Simulation summary

| Compound | Case | Functional | μ_⊥(TS) − μ_⊥(initial surface) per cell, positive toward the vacuum [e Å] | Hirshfeld charge on the reacting Si atom at the transition state [e] | Hirshfeld charge on the reacting O atom at the transition state [e] | Dipole moment change Δμ_z per cell (z pointing out of the surface, after minus before the step, any volatile product removed) [e Å] |
|---|---|---|---|---|---|---|
| hydrogen-terminated silicon (110) with one Si-H bond per top-layer atom | etch step (*Si)(*SiH)2SiH + H2O(g) → (*Si)(*SiH)2Si(OH) + H2(g) (H2O replacing H), 1.25 nm² cell | r2SCAN+rVV10 | 0.08 | 0.13 | -0.17 | -0.06 |